According to HSE06 hybrid DFT, the Au_Hf defect in baddeleyite-type HfO2 (net spin moment: 0 μB for charge -1, 1 μB for charge -2) has a ΔQ in the one-dimensional configuration coordinate diagram (-1/-2) of 2.48 amu^½ Å and a peak atomic displacement for the -1/-2 charge-state pair of 0.17 Å.